DFT results

formula	symmetry	case	functional	remark	result
3C-SiC	F-43m	Pd on Si's site	r2SCAN with HSE06 band edges	such peaks were too low in GaN	free-to-bound emission peak (radiative hole capture, initial q = 0) 0.99 eV
zinc-blende CdS	F-43m	Ta on Cd's site	r2SCAN with HSE06 band edges	an unsure finite-size correction; such peaks were too low in GaN	free-to-bound emission peak (radiative hole capture, initial q = +2) 0.69 eV
2H-MoS2	P63/mmc	Pd on Mo's site	r2SCAN+rVV10 with HSE06 band edges	a lower state may be missing; such peaks were too low in GaN	peak emission energy Eem for electron capture at charge 0 (if radiative) 0.67 eV
zinc-blende GaP	F-43m	Ni on Ga's site	r2SCAN with HSE06 band edges	such peaks were too low in GaN; this method missed its lab check on levels	peak emission energy Eem for electron capture at charge 0 (if radiative) 1.38 eV
hexagonal boron nitride	-	Au incorporated on the B sublattice	r2SCAN+rVV10 with HSE06 band edges	such peaks were too low in GaN	free-to-bound emission peak (radiative hole capture, initial q = -1) 2.65 eV
IGZO (ZnInGaO4)	R3m, #160	S incorporated on the O sublattice, site 3a, local environment Ga: 1, Zn: 3, mean bond length at the site 1.98 Å	r2SCAN with HSE06 band edges	such peaks were too low in GaN	peak emission energy Eem for electron capture at charge +1 (if radiative) 1.61 eV
ZrO2	P42/nmc	Mn on Zr's site	r2SCAN with HSE06 band edges	such peaks were too low in GaN; this method missed its lab check on levels	free-to-bound emission peak (radiative hole capture, initial q = -2) 1.70 eV
InAl7N8	Cm	W on Al's site, an ordered alloy, on the 4b site with 4 N neighbours at a mean 1.90 Å	r2SCAN with HSE06 band edges	such peaks were too low in GaN	free-to-bound emission peak (radiative hole capture, initial q = +1) 1.54 eV
YAG (yttrium aluminum garnet)	-	Ti incorporated on the Al sublattice, at the 16a Wyckoff position with 6 O nearest neighbours, average distance 1.92 Å	r2SCAN with HSE06 band edges	such peaks were too low in GaN; this method missed its lab check on levels	free-to-bound emission peak (radiative hole capture, initial q = 0) 3.40 eV
calcium difluoride (CaF2)	Fm-3m, #225	Ta at an interstitial site	r2SCAN with HSE06 band edges	a lower state may be missing; an unsure finite-size correction; such peaks were too low in GaN	free-to-bound emission peak (radiative hole capture, initial q = +2) 4.53 eV
zinc-blende InP	F-43m	interstitial Pt	r2SCAN+rVV10 with HSE06 band edges	a lower state may be missing; such peaks were too low in GaN	peak emission energy Eem for electron capture at charge +1 (if radiative) 0.78 eV
lead zirconate titanate 50/50 (Pb2ZrTiO6)	R3m, #160	N incorporated on the O sublattice, at the 9b position, nearest neighbors 1 Zr, 1 Ti and 1 Pb, mean distance 2.19 Å	r2SCAN with HSE06 band edges	such peaks were too low in GaN; this method missed its lab check on levels	peak emission energy Eem for electron capture at charge 0 (if radiative) 1.82 eV
HfZrO4	P-1	Er on Zr's site, an ordered alloy	r2SCAN with HSE06 band edges + a polaron self-interaction correction	a charge may not be stable; such peaks were too low in GaN; this method missed its lab check on levels	peak emission energy Eem for electron capture at charge 0 (if radiative) 3.54 eV
hafnium dioxide (HfO2)	Pca2_1, #29	B incorporated on the Hf sublattice	r2SCAN with HSE06 band edges + a polaron self-interaction correction	a charge may not be stable; such peaks were too low in GaN; this method missed its lab check on levels	peak emission energy Eem for electron capture at charge 0 (if radiative) 3.70 eV
ferroelectric LiNbO3	R3c	Ti on Nb's site	r2SCAN with HSE06 band edges	such peaks were too low in GaN; this method missed its lab check on levels	peak emission energy Eem for electron capture at charge 0 (if radiative) 2.78 eV
rutile SnO2	P42/mnm	Co on Sn's site	r2SCAN with HSE06 band edges	such peaks were too low in GaN; this method missed its lab check on levels	peak emission energy Eem for electron capture at charge +1 (if radiative) 1.53 eV
Si2CN4	Aea2	interstitial F	r2SCAN with HSE06 band edges	a lower state may be missing; the guest may have taken a host atom's site; such peaks were too low in GaN	peak emission energy Eem for electron capture at charge 0 (if radiative) 2.86 eV
antiferroelectric lead zirconium oxide	-	Sn incorporated on the Pb sublattice, at the 4g position with 4 O nearest neighbors at 2.50 Å on average	r2SCAN with HSE06 band edges	such peaks were too low in GaN	peak emission energy Eem for electron capture at charge +2 (if radiative) 0.77 eV
gallium(III) antimonide-I	-	Ru at an interstitial site	r2SCAN+rVV10 with HSE06 band edges	an unsure finite-size correction; a lower state may be missing; the guest may have taken a host atom's site; such peaks were too low in GaN	peak emission energy Eem for electron capture at charge +1 (if radiative) 0.49 eV
GeSi3	P-4m2, #115	Zn at an interstitial site, ordered alloy	r2SCAN with HSE06 band edges	a lower state may be missing; such peaks were too low in GaN; this method missed its lab check on levels	free-to-bound emission peak (radiative hole capture, initial q = 0) 0.43 eV
anatase titania	I4_1/amd, #141	Ag at an interstitial site	r2SCAN with HSE06 band edges	a lower state may be missing; such peaks were too low in GaN	peak emission energy Eem for electron capture at charge +3 (if radiative) 0.93 eV
α-Si3N4	P31c	C on Si's site, on the 6c site with 4 N neighbours at a mean 1.74 Å	r2SCAN with HSE06 band edges	such peaks were too low in GaN	free-to-bound emission peak (radiative hole capture, initial q = -1) 3.30 eV
scandium aluminum nitride (ScAl7N8)	Cm, #8	Re incorporated on the Sc sublattice, ordered alloy	r2SCAN with HSE06 band edges	such peaks were too low in GaN	free-to-bound emission peak (radiative hole capture, initial q = +1) 2.04 eV
alpha-germanium monoselenide	Pnma, #62	Ga incorporated on the Ge sublattice	r2SCAN+rVV10 with HSE06 band edges	a charge may not be stable; such peaks were too low in GaN; this method missed its lab check on levels	peak emission energy Eem for electron capture at charge 0 (if radiative) 0.57 eV
cubic BAs	F-43m	S on As's site	r2SCAN with HSE06 band edges	such peaks were too low in GaN; this method missed its lab check on levels	free-to-bound emission peak (radiative hole capture, initial q = 0) 1.13 eV
α-quartz silicon dioxide	-	Gd incorporated on the Si sublattice	r2SCAN with HSE06 band edges + a polaron self-interaction correction	a charge may not be stable; such peaks were too low in GaN; this method missed its lab check on levels	peak emission energy Eem for electron capture at charge 0 (if radiative) 3.87 eV
cubic Y2O3	Ia-3	Sn on Y's site, on the 8a site with 6 O neighbours at a mean 2.28 Å	r2SCAN with HSE06 band edges	such peaks were too low in GaN; this method missed its lab check on levels	free-to-bound emission peak (radiative hole capture, initial q = -1) 2.34 eV
bixbyite indium sesquioxide	-	Cl at an interstitial site	r2SCAN with HSE06 band edges	a lower state may be missing; a charge may not be stable; such peaks were too low in GaN	free-to-bound emission peak (radiative hole capture, initial q = -1) 1.14 eV
Ta3N5	Cmcm	Cu on Ta's site, on the 8f site with 6 N neighbours at a mean 2.09 Å	r2SCAN with HSE06 band edges	such peaks were too low in GaN; this method missed its lab check on levels	free-to-bound emission peak (radiative hole capture, initial q = +1) 0.70 eV
2H-tungsten(IV) selenide	-	C incorporated on the Se sublattice	r2SCAN+rVV10 with HSE06 band edges	such peaks were too low in GaN	free-to-bound emission peak (radiative hole capture, initial q = -1) 0.76 eV
B3 aluminium phosphide	-	N at an interstitial site	r2SCAN with HSE06 band edges	a lower state may be missing; such peaks were too low in GaN	free-to-bound emission peak (radiative hole capture, initial q = -1) 1.14 eV
wurtzite aluminium nitride	P6_3mc, #186	Ce incorporated on the Al sublattice	r2SCAN with HSE06 band edges	such peaks were too low in GaN; not checked against measurements	free-to-bound emission peak (radiative hole capture, initial q = 0) 2.37 eV